DFT-HSE06 gives Ga on Hf's site near the interface of amorphous HfO2 on amorphous In3GaZn2O8 (2.0 Å into the amorphous HfO2 from interface 2, at a site bonded to 7 O) (remark: one site in one model) a total spin magnetic moment (q = 0) of 1 μ_B, a nearest-neighbor distance of the Ga atom, to O, charge state 0 of 1.901 Å, an IAO-based partial atomic charge on Ga at total charge 0 of 1.06 e and a highest Hirshfeld atomic spin density, on O, q = 0 of 0.78 μ_B.

DFT-HSE06 predicts that a C vacancy with added 3 H near the interface of nitrided SiO2 on the polar faces of 4H-SiC (3.8 Å into 4H-SiC from interface 1, Si face (0001) of 4H-SiC against nitrided SiO2) (remark: one site in one model) has a total spin magnetic moment (q = +3) of 0.00 μ_B.

DFT-HSE06 predicts that an As vacancy–S complex in the interface region of Al2O3 on the As-terminated (001) surface of In0.5Ga0.5As (1.1 Å into the In0.5Ga0.5As from its upper (001) interface with Al2O3, arsenic-terminated (interface 1)) (remark: one site in one model) has a total spin magnetic moment (q = +1) of 0.00 μ_B, a nearest-neighbor distance of the S atom, to Al, charge state +1 of 2.280 Å and an IAO-based partial atomic charge on S at total charge +1 of -0.38 e.

rev-vdW-DF2 on r2SCAN+rVV10 geometries predicts that one Br atom on free-standing monolayer h-BN with a four-atom hole (one B and its three neighbours) (at the transition state for passing through) (remark: bonds of the sheet break open) has a total spin moment M_s of 1 μ_B.